compound  space group  case  method  density of states within about 0.4 eV of the Fermi energy [states/eV per atom]
monoclinic MgPd2Pt5  C2/m, #12  In_Pd center, substitution level 1/8  PBEsol  0.864